Calculated properties

Sn2GeSiO8 [C2, no. 5] (+0.75% equibiaxial strain in (100)) was studied in SevenNet-0 (machine-learned potential), where its volume equals 17.8 Å³ per atom.

Within PBEsol, ZrTiS4 [P-4m2] is found to have a volume of 18.8 Å³ per atom.